Relaxed structures from a DFT study of P on Si's site near the interface of Si4O5N2 on Si(001)

They can include metastable forms and reference structures, such as a clean host or a free molecule. Learned potentials proposed many of the starting structures, and made any amorphous part.

A periodic cell (H12N44O108PSi307, charge +1), relaxed in HSE06:
472
Lattice="11.5491 11.5491 0 -11.5491 11.5491 0 -0.5436 -0.5228 28.8671" pbc="T T T"
O -0.644 7.254 0.142
O -0.635 18.83 0.155
O -11.158 11.348 0.317
O -8.249 11.318 0.341
O 0.39 11.349 0.324
O 3.299 11.314 0.343
Si -1.25 11.419 0.524
Si 10.301 11.39 0.533
Si -2.248 3.816 0.569
O 5.13 6.02 0.608
Si -6.607 11.241 0.633
Si 4.94 11.243 0.631
Si -2.247 15.374 0.571
O 5.148 17.577 0.611
Si 2.191 3.599 0.687
Si -6.979 7.537 0.675
Si 4.575 7.535 0.673
Si 2.202 15.117 0.663
Si -6.39 14.83 0.826
Si 5.192 14.844 0.827
Si -2.086 7.448 0.995
Si 2.277 7.601 1.04
Si -2.073 18.989 0.997
Si 2.272 19.133 1.038
Si -9.705 11.342 1.131
Si 1.843 11.356 1.137
Si -1.982 13.336 1.832
Si 9.576 13.321 1.824
O -5.993 8.071 1.855
O 5.555 8.066 1.856
Si -1.992 9.574 1.972
Si 9.558 9.56 1.985
Si -6.088 16.778 2.046
Si 1.799 17.072 2.044
Si 1.793 5.549 2.054
Si -6.069 13.004 2.133
Si 5.483 13.01 2.128
Si 5.465 16.788 2.052
Si 1.827 1.829 2.226
Si -2.16 5.513 2.213
Si 1.844 13.383 2.24
Si -2.164 17.058 2.224
Si -6.015 9.66 2.3
Si 5.535 9.658 2.298
Si 1.815 9.432 2.4
Si 1.817 20.969 2.397
Si -3.968 13.269 3.266
Si 7.579 13.274 3.261
Si -0.191 1.861 3.426
Si -4.153 5.592 3.415
Si -0.152 5.554 3.442
Si -3.931 9.646 3.396
Si 7.616 9.645 3.399
Si -0.188 13.409 3.423
Si -4.155 17.143 3.416
Si -0.146 17.103 3.437
Si 3.654 5.557 3.525
Si -0.212 9.452 3.529
Si 3.649 17.109 3.523
Si -0.207 20.996 3.533
Si -7.855 13.279 3.627
Si 3.703 13.274 3.635
Si -7.859 9.564 3.751
Si 3.692 9.566 3.75
Si -4.043 7.603 4.704
Si 7.498 7.6 4.708
Si -4.052 15.194 4.74
Si 7.5 15.194 4.741
Si -0.196 7.497 4.824
Si -0.185 11.449 4.791
Si 11.364 11.444 4.792
Si -3.967 11.482 4.82
Si 7.587 11.483 4.818
Si -0.192 19.038 4.824
Si -0.172 3.701 4.874
Si 3.697 7.515 4.884
Si -7.851 15.23 4.926
Si 3.701 15.232 4.925
Si -0.17 15.25 4.87
Si 3.699 19.062 4.885
Si 3.645 11.45 5.057
Si -7.913 11.452 5.051
Si -2.143 7.529 6.144
Si -2.143 19.076 6.141
Si -2.137 3.697 6.171
Si 1.747 3.682 6.246
Si 1.735 7.53 6.193
Si -5.904 7.552 6.185
Si 5.643 7.552 6.189
Si -5.893 11.429 6.218
Si -2.073 11.444 6.195
Si 5.662 11.428 6.222
Si 9.477 11.444 6.196
Si -5.903 15.219 6.22
Si -2.135 15.247 6.168
Si 1.748 15.23 6.243
Si 5.646 15.22 6.221
Si 1.737 19.079 6.195
Si -9.881 11.435 6.259
Si 1.67 11.435 6.257
Si -2.129 5.628 7.546
Si -5.93 9.482 7.548
Si -2.104 9.48 7.511
Si 1.71 9.475 7.537
Si 9.445 9.477 7.51
Si -2.129 17.176 7.545
Si 1.71 21.023 7.538
Si 1.723 1.779 7.619
Si -5.899 5.626 7.556
Si 1.747 5.627 7.585
Si 5.621 9.482 7.551
Si -5.922 13.314 7.596
Si -2.095 13.341 7.575
Si 1.724 13.328 7.617
Si 5.628 13.315 7.597
Si 9.454 13.339 7.577
Si -5.9 17.174 7.556
Si 1.748 17.175 7.585
Si -0.194 5.633 8.929
Si 3.7 5.633 8.919
Si -7.897 9.496 8.868
Si -4.01 9.492 8.908
Si -0.19 9.488 8.902
Si 3.652 9.497 8.868
Si 7.541 9.49 8.909
Si -7.868 13.302 8.922
Si -4.012 13.308 8.945
Si 3.681 13.302 8.921
Si 7.537 13.308 8.947
Si -0.194 17.182 8.927
Si 3.701 17.182 8.919
Si -0.191 21.036 8.902
Si -0.185 1.78 8.962
Si -4.015 5.631 8.952
Si -0.185 13.329 8.96
Si -4.014 17.179 8.951
Si -0.174 -0.161 10.312
Si -4.025 3.683 10.276
Si -0.172 3.698 10.295
Si -7.888 7.599 10.253
Si -4.017 7.586 10.278
Si -0.173 7.591 10.271
Si 3.663 7.6 10.252
Si 7.534 7.584 10.28
Si -7.887 11.381 10.283
Si -4.023 11.39 10.321
Si -0.173 11.389 10.312
Si 3.662 11.382 10.283
Si 7.526 11.389 10.321
Si -7.862 15.226 10.261
Si -4.025 15.232 10.276
Si -0.172 15.247 10.294
Si 3.687 15.226 10.26
Si -0.173 19.139 10.271
Si -2.109 3.647 11.615
Si 1.774 3.661 11.633
Si -2.086 7.612 11.625
Si 1.749 7.564 11.65
Si -5.965 7.665 11.606
Si 5.585 7.665 11.606
Si -5.948 15.235 11.626
Si -2.109 15.197 11.614
Si 1.774 15.211 11.633
Si 5.601 15.235 11.626
Si -2.084 19.161 11.626
Si -9.784 11.38 11.684
Si -5.982 11.391 11.661
Si -2.091 11.397 11.681
Si 1.765 11.381 11.684
Si 5.567 11.391 11.661
Si 9.458 11.396 11.682
Si 1.748 19.113 11.651
Si -2.064 5.618 12.834
Si -6.009 5.697 12.838
Si 5.541 5.697 12.838
Si -2.062 17.168 12.835
Si 1.76 5.592 12.956
Si -5.983 13.311 13.015
Si 5.566 13.31 13.014
Si 1.759 17.141 12.957
Si -2.103 1.764 13.053
Si 1.749 1.758 13.055
Si -9.747 9.466 13.079
Si -5.932 9.527 13.109
Si -2.1 9.497 13.073
Si 1.805 9.465 13.076
Si 5.619 9.527 13.11
Si 9.45 9.498 13.075
Si -2.102 13.314 13.052
Si 1.749 13.308 13.055
Si -4.031 5.777 14.028
Si -4.03 17.328 14.027
Si -0.209 5.445 14.24
Si -0.209 16.995 14.243
Si 3.699 5.676 14.298
Si 3.698 17.225 14.3
Si -0.181 1.714 14.435
Si -0.15 9.424 14.394
Si -4.065 13.279 14.376
Si -0.181 13.264 14.435
Si 7.483 13.277 14.376
Si -7.874 13.364 14.431
Si 3.675 13.366 14.431
Si -0.152 20.975 14.4
Si -7.836 9.461 14.523
Si 3.715 9.462 14.522
Si -3.992 9.628 14.511
Si 7.558 9.629 14.514
Si -4.221 3.865 15.275
Si -4.218 15.417 15.275
Si -0.121 7.366 15.523
Si -0.121 18.917 15.528
Si -4.018 7.545 15.575
Si 7.534 7.545 15.576
Si 3.609 3.813 15.736
Si 3.608 15.363 15.738
Si -0.265 3.622 15.823
Si -11.735 11.323 15.81
Si -0.184 11.319 15.802
Si -7.817 11.452 15.812
Si 3.735 11.454 15.811
Si -0.264 15.172 15.826
Si -7.809 7.471 15.863
Si 3.744 7.471 15.861
Si -3.93 11.541 16.052
Si 7.621 11.542 16.057
Si -2.485 3.863 16.738
Si -2.483 15.416 16.741
Si -2.064 7.08 16.762
Si -5.927 15.997 16.784
Si 5.622 15.994 16.789
Si -2.063 18.631 16.768
Si -5.764 6.796 16.936
Si 5.788 6.798 16.938
Si 1.695 6.877 16.913
Si 1.693 18.43 16.922
Si -9.803 11.74 17.021
Si 1.747 11.743 17.014
H -9.82 13.24 17.02
H 1.727 13.242 17.008
Si 1.701 4.374 17.052
Si 1.702 15.926 17.057
Si -5.975 11.515 17.308
Si 5.575 11.517 17.311
N -2.262 5.429 17.407
N -2.258 16.981 17.413
Si -1.871 11.513 17.468
Si 9.678 11.523 17.481
O -3.252 2.76 17.763
O -3.253 14.308 17.759
O 1.392 7.832 18.222
O -6.194 10.123 18.209
O 5.356 10.122 18.207
O 1.39 19.391 18.229
O -5.511 15.5 18.328
O 6.041 15.498 18.334
N -1.793 7.635 18.402
O -2.081 10.232 18.442
N -5.905 12.9 18.422
N 5.649 12.898 18.43
N -1.791 19.19 18.406
O -1.316 1.127 18.548
O 1.974 3.716 18.542
O -5.259 6.981 18.492
O 6.297 6.98 18.493
O 9.475 10.242 18.456
O -1.309 12.659 18.534
O 1.98 15.264 18.543
Si -4.65 14.15 18.592
Si 6.902 14.148 18.6
Si -1.858 6.013 18.939
Si -1.853 17.567 18.946
Si -2.164 8.942 19.408
Si -9.706 11.503 19.359
Si 1.846 11.505 19.35
Si -2.164 20.494 19.416
O -0.43 5.451 19.458
Si 4.426 9.95 19.549
O -0.424 17.009 19.464
O -8.132 8.679 19.571
O 3.419 8.675 19.565
Si -7.124 9.952 19.552
N -7.991 11.456 19.613
N 3.56 11.455 19.611
Si 1.814 8.376 19.676
Si 1.812 19.926 19.687
Si -7.011 12.879 19.784
Si 4.539 12.878 19.79
Si -4.414 7.074 19.872
N 1.045 13.041 19.941
Si -4.409 18.622 19.877
Si -0.679 1.323 20.046
N 1.044 1.494 19.95
Si 1.92 3.047 20.02
N -3.749 8.673 20.011
N 7.8 8.676 20.015
N 1.192 9.993 20.04
Si -0.678 12.865 20.033
Si 1.919 14.595 20.021
N -3.072 5.932 20.12
N -10.356 9.996 20.062
O -4.145 13.863 20.093
O 7.415 13.861 20.102
N -3.065 17.485 20.127
N -8.07 14.08 20.566
N 3.477 14.075 20.571
O 1.351 7.108 20.672
O -1.171 9.028 20.741
O 1.357 18.658 20.679
Si 0.441 5.711 20.803
O -6.137 9.715 20.809
O 5.409 9.717 20.808
O 7.557 11.248 20.84
O -3.993 11.25 20.824
Si 0.443 17.262 20.814
O -1.173 20.581 20.752
H -5.408 6.85 20.926
H 6.14 6.849 20.924
O -0.927 11.539 20.911
O 10.608 11.541 20.908
O -1.4 14.032 20.903
O -1.378 2.484 20.952
O 1.321 4.306 20.963
O 1.32 15.853 20.963
Si -4.536 9.747 21.068
Si 7.009 9.745 21.074
Si -0.092 10.187 21.168
Si -4.504 12.742 21.226
Si 7.047 12.74 21.236
Si -0.101 21.745 21.179
N -6.184 12.721 21.333
N 5.368 12.726 21.34
Si -2.544 5.65 21.72
Si -2.536 17.2 21.73
N -0.808 5.876 22.021
N -0.801 17.438 22.029
H -8.647 12.076 22.085
H 2.907 12.061 22.084
Si -7.67 13.167 22.063
Si 3.875 13.161 22.068
O -2.911 4.161 22.232
O -2.902 15.706 22.22
Si -2.298 2.676 22.291
Si -2.295 14.216 22.265
O -3.566 13.217 22.45
O 7.992 13.213 22.465
O -3.463 6.679 22.571
O -4.241 9.26 22.599
O 7.293 9.256 22.605
O -3.469 18.23 22.565
O 0.547 10.346 22.665
O -11.034 10.401 22.684
Si -4.336 7.812 23.311
Si 7.209 7.805 23.315
O -5.922 7.429 23.371
O 5.622 7.415 23.377
O -1.418 2.472 23.643
O -7.594 13.593 23.64
O 3.942 13.587 23.643
O -1.389 13.975 23.573
H 1.281 4.789 23.687
Si -0.614 6.172 23.702
H 1.264 16.309 23.716
Si -0.596 17.723 23.717
O -0.768 7.756 24.043
O -0.755 19.306 24.082
Si -10.546 10.899 24.169
Si 1.006 10.872 24.154
H -4.512 4.402 24.312
N 0.817 5.435 24.311
O -8.33 8.089 24.346
H -4.478 15.93 24.344
N 0.848 17.014 24.307
O 3.207 8.046 24.362
O -9.044 11.498 24.363
O 2.505 11.478 24.372
O -1.905 5.547 24.476
O -1.91 17.099 24.454
O 0.039 12.071 24.618
O 0.068 0.586 24.67
Si -6.851 7.512 24.692
Si 4.701 7.498 24.701
N -3.734 7.748 24.918
Si -7.959 12.588 24.903
Si 3.575 12.586 24.91
Si -1.063 13.197 24.945
N -3.735 19.299 24.92
Si -1.079 1.655 24.977
N 0.874 9.461 25.126
N 0.875 21.043 25.132
N -4.454 4.948 25.159
N -4.44 16.502 25.175
Si -3.192 6.092 25.301
Si -0.651 8.74 25.33
Si -3.171 17.644 25.313
O -6.951 6.026 25.371
O 4.602 6.018 25.395
O -6.641 11.81 25.424
O 4.901 11.809 25.421
Si -0.646 20.308 25.354
Si -9.361 8.497 25.55
O -1.771 9.883 25.485
O 9.79 9.926 25.46
Si 2.179 8.469 25.56
O -2.333 12.449 25.618
O 9.229 12.48 25.696
N -6.183 8.614 25.833
N 5.361 8.619 25.827
Si 1.348 5.516 25.936
Si -4.504 8.83 26.039
Si 7.042 8.829 26.036
N -4.284 10.549 26.042
N 7.264 10.554 26.036
O -0.531 14.303 25.984
Si 1.338 17.091 25.959
O -0.547 2.807 26.068
O -8.511 13.5 26.124
O 3.036 13.503 26.129
Si -5.826 5.141 26.163
O 1.774 7.035 26.231
Si -5.806 16.692 26.179
O 1.796 18.621 26.214
Si -2.654 11.007 26.271
Si 8.89 10.999 26.288
O 2.451 4.441 26.388
O 2.471 16.017 26.389
O -0.653 7.836 26.673
O 2.936 9.329 26.681
O -8.601 9.365 26.666
Si -5.632 11.46 26.662
Si 5.909 11.46 26.657
O -0.665 19.464 26.725
N -6.454 15.223 26.804
N 5.096 15.22 26.794
N -2.708 6.134 26.934
N -2.681 17.717 26.936
N -0.037 5.172 27.003
Si -8.137 14.829 27.006
Si 3.397 14.837 27.011
N -0.009 16.794 26.997
Si -7.107 9.094 27.186
Si 4.442 9.088 27.186
O -5.089 12.842 27.312
O 6.46 12.839 27.307
Si -0.405 15.153 27.345
P -0.409 3.63 27.357
O -5.264 6.018 27.42
Si -1.137 6.491 27.414
O -5.247 17.569 27.434
Si -1.092 18.057 27.42
O -4.099 8.367 27.548
O 7.438 8.379 27.55
Si -3.941 6.788 27.946
N -6.463 10.532 27.888
N 5.079 10.531 27.883
O -2.335 11.007 27.863
O 9.206 10.984 27.876
Si -5.488 14.292 27.944
Si 6.073 14.299 27.925
Si -3.918 18.348 27.945
O 0.666 2.916 28.178
O -1.655 3.595 28.218
O -7.179 7.892 28.244
O 4.38 7.884 28.242
O 0.709 14.401 28.226
O -1.691 15.119 28.29
O -4.084 3.403 28.451
O -4.144 14.965 28.526
H 1.213 18.84 28.546
H 1.199 7.281 28.551
N -8.4 14.538 28.715
N 3.191 14.543 28.727

A periodic cell (H12N44O108PSi307, net moment 1 μB), relaxed in HSE06:
472
Lattice="11.5491 11.5491 0 -11.5491 11.5491 0 -0.5436 -0.5228 28.8671" pbc="T T T"
O -0.627 7.231 0.15
O -0.628 18.818 0.163
O -11.16 11.317 0.327
O -8.253 11.293 0.348
O 0.401 11.382 0.348
Si 2.063 3.359 0.418
O 3.302 11.339 0.358
Si -2.042 3.798 0.513
Si -1.241 11.421 0.546
Si 10.299 11.418 0.538
O 4.999 6.039 0.61
Si -6.61 11.239 0.632
Si 4.945 11.26 0.634
Si -2.251 15.364 0.568
O 5.16 17.588 0.629
Si -6.971 7.544 0.687
Si 4.543 7.587 0.688
Si 2.264 15.15 0.666
Si -6.473 14.815 0.779
Si 5.285 14.877 0.831
O 1.648 4.784 1.037
Si -2.06 7.422 1.005
Si -2.069 18.993 1
Si 2.279 19.145 1.043
Si 2.266 7.805 1.112
Si -9.711 11.313 1.143
Si 1.852 11.436 1.161
Si -1.983 13.341 1.842
Si 9.571 13.348 1.836
O -5.997 8.081 1.875
O 5.565 8.072 1.86
Si -1.98 9.563 1.976
Si 9.554 9.572 1.979
Si -6.187 16.771 2.021
Si 1.812 17.09 2.043
Si -6.078 13.02 2.118
Si 5.511 13.027 2.128
Si 5.486 16.81 2.077
Si 1.812 1.812 2.191
Si -2.165 5.476 2.205
Si -2.183 17.057 2.217
Si 1.714 5.864 2.261
Si -6.011 9.672 2.31
Si 5.544 9.667 2.302
Si 1.863 13.45 2.252
Si 1.817 20.96 2.416
Si 1.819 9.58 2.49
Si -3.979 13.283 3.263
Si 7.596 13.257 3.277
Si -0.192 1.882 3.414
Si -4.137 5.614 3.427
Si 7.62 9.649 3.407
Si -3.924 9.654 3.4
Si -0.183 13.439 3.425
Si -4.205 17.14 3.38
Si -0.154 17.116 3.426
Si -0.236 5.653 3.543
Si 3.655 17.127 3.531
Si -0.215 21.015 3.536
Si 3.635 5.607 3.586
Si -0.228 9.494 3.567
Si -7.871 13.302 3.599
Si 3.727 13.298 3.635
Si -7.857 9.583 3.761
Si 3.723 9.603 3.787
Si -4.048 7.619 4.722
Si 7.482 7.595 4.694
Si -4.067 15.209 4.731
Si 7.504 15.199 4.736
Si -3.974 11.496 4.818
Si -0.196 11.489 4.81
Si 7.578 11.482 4.837
Si 11.361 11.472 4.791
Si -0.199 19.052 4.819
Si -0.172 3.726 4.876
Si 3.683 3.692 4.93
Si -0.235 7.568 4.906
Si 3.703 7.557 4.929
Si 3.709 15.25 4.932
Si -0.174 15.274 4.873
Si 3.699 19.079 4.894
Si -7.923 11.484 5.043
Si 3.664 11.488 5.081
Si -2.155 19.081 6.131
Si -2.137 3.707 6.174
Si -5.908 7.569 6.197
Si -2.177 7.575 6.198
Si 1.729 7.559 6.223
Si 5.652 7.575 6.212
Si -5.904 11.446 6.214
Si -2.087 11.476 6.206
Si 9.475 11.454 6.199
Si -5.913 15.227 6.218
Si 1.749 15.245 6.243
Si 5.656 15.235 6.224
Si -2.147 15.267 6.162
Si 1.73 19.093 6.193
Si 1.738 3.695 6.255
Si 5.669 11.443 6.253
Si -9.887 11.451 6.258
Si 1.673 11.456 6.26
Si -2.125 9.522 7.542
Si 9.44 9.484 7.505
Si -2.136 17.189 7.543
Si 1.706 21.037 7.535
Si 1.717 1.79 7.624
Si -5.898 5.638 7.56
Si -2.134 5.639 7.554
Si 1.743 5.641 7.594
Si -5.94 9.503 7.551
Si 1.709 9.503 7.554
Si 5.622 9.498 7.575
Si -5.927 13.326 7.598
Si 1.723 13.346 7.622
Si 5.633 13.336 7.61
Si -2.107 13.368 7.581
Si 9.45 13.351 7.582
Si -5.906 17.182 7.558
Si 1.746 17.189 7.584
Si -0.198 5.644 8.934
Si 3.697 5.643 8.924
Si -7.905 9.508 8.87
Si -4.029 9.519 8.926
Si -0.197 9.509 8.913
Si 3.65 9.51 8.883
Si 7.545 9.504 8.918
Si -7.873 13.312 8.923
Si 3.68 13.315 8.926
Si -0.198 17.191 8.924
Si 3.699 17.192 8.918
Si -0.196 21.043 8.898
Si -0.191 1.789 8.966
Si -4.017 5.641 8.959
Si -4.021 13.324 8.952
Si -0.19 13.344 8.96
Si 7.539 13.322 8.958
Si -4.02 17.189 8.951
Si -0.18 -0.155 10.311
Si -4.027 3.695 10.285
Si -0.176 3.707 10.298
Si -7.889 7.608 10.25
Si -4.021 7.599 10.28
Si -0.176 7.603 10.273
Si 3.657 7.608 10.259
Si 7.53 7.592 10.28
Si -7.893 11.391 10.285
Si -4.034 11.411 10.334
Si -0.178 11.407 10.318
Si 3.661 11.395 10.29
Si 7.526 11.401 10.328
Si -7.865 15.235 10.263
Si -4.031 15.245 10.28
Si 3.685 15.238 10.263
Si -0.175 15.258 10.294
Si -0.176 19.146 10.267
Si -2.111 3.656 11.619
Si 1.771 3.668 11.635
Si -2.089 7.622 11.624
Si -5.969 7.671 11.606
Si 5.582 7.672 11.606
Si -5.953 15.243 11.629
Si -2.112 15.204 11.614
Si 1.77 15.218 11.633
Si 5.597 15.242 11.63
Si 1.746 19.117 11.645
Si -2.087 19.164 11.623
Si 1.743 7.57 11.654
Si -9.79 11.385 11.683
Si -5.991 11.402 11.668
Si -2.096 11.407 11.685
Si 1.763 11.39 11.688
Si 5.567 11.398 11.665
Si 9.457 11.402 11.686
Si -2.066 5.628 12.835
Si -6.011 5.705 12.84
Si 5.537 5.705 12.838
Si -2.065 17.173 12.835
Si 1.756 5.598 12.959
Si -5.987 13.32 13.018
Si 5.564 13.317 13.016
Si 1.757 17.148 12.955
Si -2.105 1.771 13.053
Si 1.745 1.763 13.054
Si -9.748 9.466 13.071
Si -5.934 9.531 13.109
Si -2.101 9.504 13.072
Si 1.8 9.471 13.078
Si 5.615 9.531 13.11
Si 9.446 9.499 13.072
Si -2.105 13.323 13.053
Si 1.747 13.315 13.056
Si -4.033 5.783 14.028
Si -4.034 17.332 14.026
Si -0.213 5.448 14.241
Si -0.21 16.996 14.239
Si 3.697 5.68 14.299
Si 3.696 17.228 14.298
Si -0.184 1.715 14.433
Si -0.154 9.428 14.396
Si -4.067 13.281 14.375
Si -0.183 13.265 14.435
Si 7.481 13.281 14.374
Si -7.878 13.368 14.43
Si 3.673 13.368 14.431
Si -0.152 20.968 14.388
Si -7.839 9.46 14.517
Si 3.711 9.462 14.522
Si -3.993 9.629 14.508
Si 7.554 9.627 14.511
Si -4.222 3.869 15.272
Si -4.219 15.419 15.271
Si -0.124 7.369 15.522
Si -0.123 18.914 15.524
Si -4.016 7.548 15.578
Si 7.532 7.545 15.579
Si 3.607 3.816 15.733
Si 3.606 15.364 15.734
Si -0.27 3.621 15.821
Si -11.737 11.313 15.792
Si -0.189 11.322 15.805
Si -7.819 11.45 15.802
Si 3.728 11.453 15.808
Si -0.264 15.172 15.821
Si -7.808 7.472 15.861
Si 3.742 7.473 15.864
Si -3.927 11.538 16.047
Si 7.613 11.54 16.047
Si -2.488 3.863 16.737
Si -2.481 15.413 16.731
Si -2.063 7.08 16.766
Si -5.927 15.994 16.782
Si 5.618 15.998 16.781
Si -2.064 18.623 16.766
Si -5.763 6.799 16.937
Si 5.787 6.794 16.941
Si 1.692 6.879 16.911
Si 1.694 18.423 16.913
Si 1.697 4.377 17.044
Si -9.807 11.739 17.003
Si 1.743 11.74 17.015
H -9.829 13.238 16.998
H 1.724 13.239 17.013
Si 1.701 15.921 17.054
Si -5.973 11.505 17.291
Si 5.569 11.512 17.304
N -2.26 5.428 17.406
N -2.256 16.973 17.412
Si -1.873 11.51 17.477
Si 9.673 11.501 17.454
O -3.247 14.299 17.742
O -3.259 2.757 17.758
O 1.386 7.834 18.219
O -6.184 10.114 18.196
O 5.356 10.117 18.203
O 1.392 19.378 18.221
O -5.503 15.493 18.323
O 6.032 15.497 18.324
N -1.787 7.631 18.404
O -2.08 10.225 18.446
O 9.456 10.226 18.434
N -5.901 12.896 18.395
N 5.635 12.896 18.417
N -1.792 19.18 18.401
O -1.305 1.1 18.51
O 1.975 3.715 18.528
O -5.255 6.976 18.492
O 6.298 6.966 18.496
O -1.315 12.651 18.549
O 1.977 15.258 18.54
Si -4.644 14.139 18.577
Si 6.89 14.145 18.587
Si -1.852 6.008 18.94
Si -1.851 17.558 18.946
Si -9.703 11.496 19.336
Si -2.16 8.935 19.414
Si 1.841 11.495 19.351
Si -2.171 20.486 19.404
O -0.422 5.447 19.453
Si -7.117 9.944 19.538
Si 4.424 9.942 19.544
O -0.421 17.004 19.465
O -8.125 8.669 19.557
O 3.419 8.666 19.555
N -7.987 11.447 19.583
N 3.555 11.445 19.603
Si 1.814 8.368 19.675
Si 1.819 19.919 19.675
Si -7.008 12.871 19.753
Si 4.53 12.869 19.782
N 1.046 1.487 19.924
Si -4.408 7.063 19.875
N 1.044 13.034 19.941
Si -4.407 18.607 19.88
Si -0.678 1.31 20.009
Si 1.921 3.039 20.003
N -3.745 8.663 20.013
N 7.798 8.663 20.01
N -10.354 9.988 20.03
N 1.193 9.984 20.043
Si -0.678 12.855 20.047
Si 1.917 14.588 20.019
N -3.066 5.923 20.118
O -4.131 13.843 20.073
O 7.39 13.854 20.088
N -3.058 17.476 20.13
N -8.065 14.069 20.537
N 3.474 14.066 20.567
O 1.359 7.098 20.666
O -1.167 9.022 20.746
O 1.362 18.654 20.672
O -1.173 20.576 20.731
Si 0.445 5.701 20.805
O -6.133 9.71 20.798
O 5.407 9.703 20.803
O -3.982 11.236 20.825
O 7.549 11.237 20.817
Si 0.447 17.258 20.816
O -1.418 2.48 20.858
H -5.407 6.837 20.922
H 6.142 6.833 20.927
O -0.917 11.529 20.927
O 10.624 11.537 20.893
O -1.395 14.021 20.921
O 1.322 4.291 20.95
O 1.324 15.848 20.96
Si -4.533 9.736 21.07
Si 7.007 9.733 21.068
Si -0.084 10.175 21.182
Si -4.499 12.73 21.212
Si 7.031 12.726 21.218
Si -0.093 21.732 21.155
N -6.179 12.705 21.295
N 5.355 12.701 21.329
Si -2.534 5.641 21.721
Si -2.528 17.194 21.736
N -0.801 5.874 22.016
H -8.655 12.065 22.041
Si -7.665 13.145 22.027
N -0.792 17.428 22.036
H 2.89 12.054 22.08
Si 3.868 13.145 22.065
Si -2.304 2.651 22.226
O -2.902 4.145 22.209
O -2.896 15.699 22.225
Si -2.295 14.207 22.279
O -3.574 13.214 22.443
O 7.973 13.208 22.436
O -3.458 6.677 22.557
O 7.299 9.25 22.599
O -4.242 9.251 22.601
O -11.008 10.336 22.649
O -3.463 18.227 22.564
O 0.565 10.329 22.674
Si -4.322 7.801 23.319
Si 7.216 7.801 23.32
O -5.907 7.415 23.376
O 5.63 7.415 23.381
O -1.376 2.373 23.506
O -7.558 13.547 23.6
O 3.949 13.57 23.637
O -1.399 13.962 23.593
H 1.167 4.667 23.74
Si -0.6 6.168 23.704
H 1.289 16.307 23.72
Si -0.586 17.706 23.729
O -0.76 7.75 24.055
Si -10.519 10.852 24.131
O -0.754 19.287 24.091
Si 1.02 10.85 24.171
H -4.485 4.388 24.316
N 0.836 5.445 24.294
O -8.311 8.066 24.348
O -9.004 11.432 24.306
N 0.857 16.993 24.322
O -1.906 5.538 24.447
O 3.216 8.04 24.374
O 2.516 11.47 24.389
H -4.476 15.928 24.355
O -1.906 17.083 24.456
O 0.092 0.529 24.599
O 0.046 12.054 24.614
Si -6.831 7.497 24.701
Si 4.712 7.501 24.71
Si -1.026 1.642 24.893
N -3.715 7.739 24.922
Si -7.935 12.534 24.853
Si 3.595 12.576 24.917
N -3.724 19.296 24.921
Si -1.049 13.181 24.96
N 0.884 9.442 25.142
N 0.894 21.012 25.116
N -4.436 4.95 25.152
N -4.433 16.5 25.185
Si -3.167 6.079 25.31
Si -3.163 17.639 25.318
O -6.932 6.014 25.383
O 4.622 6.027 25.41
Si -0.641 8.718 25.356
O -6.618 11.771 25.4
O 4.927 11.805 25.419
Si -0.63 20.294 25.361
Si -9.345 8.473 25.549
O -1.754 9.871 25.508
O 9.806 9.907 25.478
Si 2.182 8.432 25.578
O -2.317 12.437 25.639
O 9.284 12.473 25.65
O -0.455 2.854 25.82
N -6.165 8.603 25.839
N 5.376 8.631 25.826
Si 1.321 5.471 25.947
Si -4.484 8.818 26.046
Si 7.06 8.836 26.037
N 7.289 10.558 26.041
O -8.502 13.462 26.04
O -0.498 14.278 26
Si 1.361 17.069 25.974
N -4.268 10.539 26.055
O 3.077 13.503 26.136
Si -5.794 5.138 26.168
O 1.774 6.999 26.236
Si -5.802 16.685 26.191
O 1.82 18.599 26.223
O 2.47 4.41 26.321
Si -2.64 10.992 26.292
Si 8.921 11.017 26.28
O 2.507 16.006 26.406
O -0.649 7.812 26.692
O -8.588 9.348 26.663
O 2.94 9.304 26.694
Si -5.624 11.448 26.66
Si 5.931 11.462 26.664
O -0.638 19.445 26.73
N -6.457 15.208 26.785
N 5.157 15.21 26.801
N -2.684 6.11 26.941
Si -8.146 14.785 26.927
N -2.67 17.713 26.94
N -0.037 5.12 26.999
Si 3.458 14.833 27.02
N 0.005 16.778 27.007
Si -7.095 9.085 27.188
Si 4.453 9.091 27.187
P -0.647 3.542 27.266
O -5.103 12.836 27.311
O 6.482 12.833 27.321
O -5.241 6.017 27.427
Si -1.096 6.434 27.422
Si -0.382 15.136 27.36
Si -1.078 18.044 27.427
O 7.444 8.37 27.549
O -5.237 17.541 27.462
O -4.072 8.357 27.552
N -6.462 10.528 27.888
N 5.082 10.538 27.885
O -2.326 11.002 27.884
O 9.221 11.017 27.873
Si -5.509 14.286 27.945
Si 6.203 14.325 27.926
O 0.506 2.691 27.995
Si -3.907 6.776 27.952
Si -3.911 18.341 27.95
O 4.41 7.885 28.242
O 0.755 14.416 28.242
O -3.885 3.375 28.335
O -7.163 7.89 28.253
O -1.681 15.08 28.289
O -4.158 14.945 28.536
H 1.14 7.41 28.633
N -8.452 14.403 28.604
H 1.215 18.861 28.555
N 3.263 14.548 28.737
